{"formula": "orthorhombic C₂Cl₄N₃P", "sg": "Cmcm, #63", "xc": "HISS", "computed bandgap energy [eV]": 5.37}
{"formula": "rhombohedral AuScO₂", "sg": "R3̄m, #166", "case": "on the lattice of AgScO2", "xc": "PBEsol+U", "Debye temperature from elastic constants [K]": 334.6}